First-principles data

At the r²SCAN+rVV10//rev-vdW-DF2 level, the reaction Ti(N(CH3)2)2* → Ti(N(CH3)2)* + N(CH3)2* on Si/Ti-terminated C54-TiSi2(131) (axes a < b < c) (remark: this method puts whole depositions too far uphill) shows a reaction energy with each species adsorbed separately of 1.24 eV.
At the ωB97M-V//r²SCAN+rVV10 level, the reaction Hf(NMe2)4 → HfC8H24N4(H)* (in which the surface's O-H bond parts, with what it took from the surface in brackets; Hf(NMe2)4 = tetrakis(dimethylamido)hafnium) at a full inhibitor layer of trimethoxy(propyl)silane (bound by Si(nPr)(OMe)3 + H* → SiC5H13O2* + CH4O; 2.5 per nm²) on amorphous HfO2 surface with an OH density of 6.7 nm⁻² (1.19 nm² surface unit cell) (remark: not checked against measurements; one patch of a glass that a learned potential made) shows a reaction energy before product desorption, relative to the separated reactants of -0.33 eV.
At the PBE0-D3(BJ) on r²SCAN+rVV10 geometries level, the reaction Al-O + H2S → Al-SH + H-O of one molecule with one Al-O bond in amorphous-phase Al2O3 (one site selected for a low-lying transition state and product, d(Al–O) = 1.88 Å, ∠Al–O–Al = 94° and 131° involving this bond, attacked Al with 5 O neighbors, leaving O with 3 Al) (remark: the same calculation in r2SCAN+rVV10 missed its lab check on reaction energies; a learned potential made the glass; other bonds change too; the search is unsure in glasses with a metal; the attacked bond doesn't fully break) shows a reaction energy ΔE referenced to the isolated molecule and the bare glass, negative if favorable of -0.20 eV.
According to optB88-vdW//rev-vdW-DF2, the reaction of adsorbed RuCl4 with adsorbed Si(CH3)3 to form adsorbed RuCl3 and SiCl(CH3)3 on Ru(0001) (remark: this method puts whole depositions too far uphill) has a reaction energy with each species adsorbed separately of 0.94 eV.
At the r²SCAN+rVV10//rev-vdW-DF2 level, the elementary step Si(CH3)2* → SiCH3* + CH3* on θ-CuAl2(001) with Al termination (remark: not checked against measurements) shows a reaction energy with each species adsorbed separately of 0.19 eV.
According to PBE0-D3(BJ) on r²SCAN+rVV10 geometries, the reaction Si-O + H2 → Si-H + H-O of one molecule with one Si-O bond in phosphorus-doped oxide (PSG) with 1 P per 8 Si (Si32P4O74 cell) (single 1.63 Å bond picked for low TS energy, attacked Si 4-fold coordinated by O, leaving O 2-fold coordinated by Si, bond angle at that O 132°) (remark: the same calculation in r2SCAN+rVV10 missed its lab check on reaction energies; the glass is a bond-switching model) has a reaction energy ΔE referenced to the isolated molecule and the bare glass, negative if favorable of 0.73 eV.
According to ωB97M-V//r²SCAN+rVV10, the reaction [C5H7O2]* + Hf(NO3)4 → NO3* + [C5H7O2]Hf(NO3)3 at a full inhibitor layer of acetylacetone (enol) (bound by Hacac + NH2* → C5H7O2* + NH3; 3.4 per nm²) on amorphous Si3N4 with 4.3 NH2 and 4.3 NH per nm² (1.16 nm² cell) (remark: not checked against measurements; its edge-sharing tetrahedra may be unusually reactive; one patch of a glass that a learned potential made; the slab has a lower form) has a reaction energy before product desorption, relative to the separated reactants of -0.57 eV and an energy of the separated products relative to the separated reactants of -0.45 eV.
According to rev-vdW-DF2 on r²SCAN+rVV10 geometries, the reaction Si-CH3 + HCl → Si-Cl + CH4 of one molecule with one Si-CH3 bond in a-SiCN:H (39 at.% H, Si36N22C28H54) (one typical bond, r = 1.86 Å, θ(Si–C–X) = 110°/110°/113°, nearest neighbors of attacked Si: 2 N and 2 C, of leaving C: 3 H and 1 Si) (remark: the same calculation in r2SCAN+rVV10 missed its lab check on reaction energies; the glass is a bond-switching model) has an E_products − E_reactants (free molecule and empty glass as reactants, byproduct removed to the gas phase) of -1.24 eV.
At the r²SCAN+rVV10//rev-vdW-DF2 level, the dissociation of SiBrI* into SiBr* and I* on the Si-terminated HfSi(210) surface (lattice parameters b < c < a) (remark: not checked against measurements) shows a reaction energy with each species adsorbed separately of -0.14 eV.
According to RPBE//r²SCAN+rVV10, the reaction H* + Br* → HBr(g) (recombinative desorption) at neighbouring atoms of two dimers in one row (Si-H and Ge-Br) on 2×1-reconstructed Si(001), otherwise H-terminated (surface cell area 2.36 nm²) (remark: not checked against measurements) has a net reaction energy to the desorbed, separated products of 2.41 eV.
According to RPBE//rev-vdW-DF2, the elementary step *HBr → *Br + *H on the Si-terminated (110) surface of Mo5Si3 (remark: not checked against measurements) has a reaction energy with each species adsorbed separately of -1.81 eV.
At the rev-vdW-DF2//r²SCAN+rVV10 level, the reaction OctSH → C8H17S* + H* (by S-H scission; OctSH = 1-octanethiol) on Cu (111), bare (1.48 nm² surface unit cell) (remark: not checked against measurements) shows a ΔE_r for forming the adsorbed products from the non-interacting reactants, with the surface annealed of -1.78 eV.
At the rev-vdW-DF2//r²SCAN+rVV10 level, the reaction MoCl5 → MoCl4* + Cl* at a full inhibitor layer of N,N-dimethylaniline (bound by PhNMe2 → C8H10N* + ½ H2; 2.0 per nm²) on bare Mo(110) (1.54 nm² cell) (remark: not checked against measurements) shows a reaction energy before product desorption, relative to the separated reactants of -2.32 eV.
According to RPBE//rev-vdW-DF2, the reaction TaI3* → TaI2* + I* on Si-terminated TaSi2(10-12) (remark: this method puts whole depositions too far uphill; the surface itself rearranges) has a reaction energy with each species adsorbed separately of 0.30 eV.
According to RPBE//rev-vdW-DF2, the step c-[CH(SiCl)CHCHCHCH](ad) → c-[CH(Si)CHCHCHCH](ad) + Cl(ad) on the Si-terminated (011) facet of IrSi (b < a < c) (remark: not checked against measurements) has a reaction energy with each species adsorbed separately of -0.32 eV.
According to optB88-vdW//rev-vdW-DF2, the dissociation of adsorbed Cp into adsorbed cyclo[CCHCHCHCH] and an adsorbed H atom on the Al-terminated Al3Ta(110) surface (remark: not checked against measurements) has a reaction energy with each species adsorbed separately of 0.85 eV.
At the rev-vdW-DF2 level, cleavage of bromine from surface-bound WBr3, with WBr2 and Br both staying adsorbed, on tetragonal WSi2(112) terminated by silicon (remark: this method puts whole depositions too far uphill) shows a reaction energy with each species adsorbed separately of -0.24 eV.
According to HSE06-D3(BJ)//r²SCAN+rVV10, the reaction Cl* + H* → HCl(g) (recombinative desorption) at neighbouring atoms of two dimers in one row (Ge-Cl and Ge-H) on otherwise H-terminated Ge(001)-(2×1) with one B atom as the dimer partner of the first atom (bare B (no H), cell area 2.56 nm²) (remark: not checked against measurements) has a net reaction energy to the desorbed, separated products of 2.27 eV.
According to optB88-vdW//rev-vdW-DF2, Ti(NH3)F2(ads) → TiF2(ads) + NH3(ads) on mixed-terminated (N/Ti) TiN(100) (remark: this method puts whole depositions too far uphill) has a reaction energy with each species adsorbed separately of 0.16 eV.
According to RPBE//rev-vdW-DF2, the surface reaction SiH4* + Cl* ⟶ SiH3* + HCl* on the Si/Ti-terminated Ti5Si3(0001) slab (remark: not checked against measurements; its magnetic state may differ from rev-vdW-DF2's; the program warned about an electronic state) has a reaction energy with each species adsorbed separately of 2.35 eV.
At the ωB97M-V//r²SCAN+rVV10 level, the reaction O-H* + O-Hf(NEt2)3* → (O)2Hf(NEt2)2* + HNEt2 (later ligand exchange; following O-H* + Hf(NEt2)4 → O-Hf(NEt2)3* + HNEt2; the grafted Hf is bonded to one O of the surface) on amorphous SiO2 surface with an OH density of 4.1 nm⁻² (surface cell area 1.45 nm²) (remark: not checked against measurements; may be largely strain; one patch of a glass that a learned potential made) shows a net reaction energy to the desorbed, separated products of -0.07 eV, a reaction energy to the adsorbed products, before desorption of -0.76 eV and a ΔE_des of the gaseous product of 0.69 eV.
According to r²SCAN+rVV10//rev-vdW-DF2, the bond scission of adsorbed CH2CNHCH that gives CH2CNHC* and H* on cobalt (0001) (remark: not checked against measurements) has a reaction energy with each species adsorbed separately of 0.18 eV.
At the HSE06-D3(BJ)//r²SCAN+rVV10 with a CCSD(T) cluster correction level, the etch step H(g) → H (on the site's own Si), with the surface's Ge-Si parted (the first reaction of H• near the Si-Si dimer bond of (*Ge)(*Si)(*SiH)SiH; Ge in place of one of the site's Si neighbours) on Si(100)-(2×1), with one H on each dimer atom (1.18 nm² cell) (remark: not checked against measurements) shows a ΔE_rxn (separated reactants → product) of -1.04 eV.
At the r²SCAN+rVV10//rev-vdW-DF2 level, the bond scission of adsorbed SiHCl2 that gives SiCl2* and H* on rhodium (211) (remark: not checked against measurements; the slab's lower magnetic state isn't used) shows a reaction energy with each species adsorbed separately of -1.04 eV.